Computed values

PBEsol run on Zn₂ScAl₃O₈ (R3̄m, rhombohedral), +1.6% biaxial strain in the (0001) plane finished: volume = 10.3 Å³/atom